According to PBEsol, the cadmium manganese telluride Cd$_{2}$MnTe$_{3}$ (space group Cm) has a largest spin moment on one atom of 4.016 μB.